Calculated properties

Compound & Case & Functional & Remark & Result \\
\hline
the aqueous cleavage of the Si-Si bond of SiH(SiH3)2-SiH3 (a cluster model of silicon) by F⁻ & 3 further explicit waters, etchant at 1 mol/L, direct path with no adduct & DLPNO-CCSD(T)/CBS//B3LYP-D4 plus ωB97M-V/SMD solvation & this method missed its lab check; the change with temperature is unreliable & decadic logarithm of the Eyring–Polanyi rate per bond in s⁻¹ at 80 °C with etchant at 1 mol dm⁻³ -7.7 \\
the aqueous cleavage of the Si-Si bond of Si(SiH3)(CH3)(OH)-SiH3 (a cluster model of silicon with carbon) by HF2⁻ & 3 further explicit waters, etchant at 1 mol/L, associative path & LC-ωPBE-D3(BJ)/SMD//B3LYP-D4 & this method missed its lab check; the change with temperature is unreliable & decadic logarithm of the Eyring–Polanyi rate per bond in s⁻¹ at 80 °C with etchant at 1 mol dm⁻³ -1.5 \\
water attack on cluster-modeled SiGe (Ge(OH)$_{2}$F-SiH$_{3}$) with Ge-Si bond rupture in aqueous solution & neat H₂O, associative path, 3 added explicit H₂O & LC-ωPBE-D3(BJ)/SMD//B3LYP-D4 & this method missed its lab check; the change with temperature is unreliable; ωB97M-V's barriers for Ge and SiGe are far above those from measured etch rates & per-bond log10 TST rate (rate in s⁻¹) in water alone at T = 80 °C -17.3; per-bond log10 TST rate (rate in s⁻¹) in water alone at T = 160 °C -13.3 \\
the aqueous cleavage of the Si-N bond of Si(NH2)2F-NHSiH3 (a cluster model of silicon nitride) by HCl & 3 further explicit waters, etchant at 1 mol/L, its parts already together, associative path & LC-ωPBE-D3(BJ)/SMD//B3LYP-D4 & this method missed its lab check; the change with temperature is unreliable; probably overstates the barrier, as another protonated group would leave first; ωB97M-V's Si-N barriers are far below those from measured etch rates & base-10 logarithm of the per-bond Eyring rate in s⁻¹ at 80 °C and a pre-associated etchant concentration of 1 mol L⁻¹ -5.0 \\
Si(GeH$_{3}$)(OH)$_{2}$–GeH$_{3}$ + H2O (aqueous Si–Ge cleavage assisted by H$_{3}$PO$_{4}$, SiGe cluster model) & 3 added explicit waters, c(etchant) = 1 mol/L, along the associative path & r²SCAN-D4/SMD//B3LYP-D4 & this method missed its lab check; the change with temperature is unreliable; ωB97M-V's barriers for Ge and SiGe are far above those from measured etch rates & decadic logarithm of the Eyring–Polanyi rate per bond in s⁻¹ at 80 °C with etchant at 1 mol dm⁻³ 0.0; decadic logarithm of the Eyring–Polanyi rate per bond in s⁻¹ at 160 °C with etchant at 1 mol dm⁻³ 0.3 \\
aqueous cleavage of the Si-N bond of Si(NH2)3-NHSiH3 (a cluster model of silicon nitride) by acetic acid & 3 added explicit waters, c(etchant) = 1 mol/L, along the associative path & LC-ωPBE-D3(BJ)/SMD//B3LYP-D4 & this method missed its lab check; the change with temperature is unreliable; probably overstates the barrier, as another protonated group would leave first; ωB97M-V's Si-N barriers are far below those from measured etch rates & decadic logarithm of the Eyring–Polanyi rate per bond in s⁻¹ at 80 °C with etchant at 1 mol dm⁻³ -0.6 \\
aqueous cleavage of the Si-O bond of Si(C2H5)(OH)2-OSiH3 (a cluster model of a low-k film or a silane's monolayer) by HF & 3 added explicit waters, c(etchant) = 1 mol/L, along the associative path & r²SCAN-D4/SMD//B3LYP-D4 & this method missed its lab check; the change with temperature is unreliable & decadic logarithm of the Eyring–Polanyi rate per bond in s⁻¹ at 80 °C with etchant at 1 mol dm⁻³ 2.1 \\
aqueous cleavage of the Si-Cl bond of Si(SiH3)3-Cl (a cluster model of silicon after a halogen's etch) by water (helped by F⁻) & with 3 extra water molecules treated explicitly, 1 mol L⁻¹ etchant, direct pathway involving no adduct & LC-ωPBE-D3(BJ)/SMD//B3LYP-D4 & this method missed its lab check; the change with temperature is unreliable; rough, as its top isn't a saddle & decadic logarithm of the Eyring–Polanyi rate per bond in s⁻¹ at 80 °C with etchant at 1 mol dm⁻³ 4.7 \\